Mn substituting for Al at the Σ5 (310)[001] symmetric tilt grain boundary in θ-CuAl2 (solute coverage of 1.1 nm⁻²) was studied in RPBE (remark: not checked against measurements; may include another fault beside the boundary), where its ΔE_seg, most stable site, referenced to the like site in bulk CuAl2 (negative for binding) equals -0.35 eV.